Simulation summary

| Formula | Space group | Method | Second-order elastic constant C11 [GPa] | Second-order elastic constant C12 [GPa] | Second-order elastic constant C13 [GPa] | Second-order elastic constant C33 [GPa] | Second-order elastic constant C44 [GPa] |
|---|---|---|---|---|---|---|---|
| CaRh3Ga2 | P6/mmm | r²SCAN | 207 | 76.6 | 118 | 255 | 76.2 |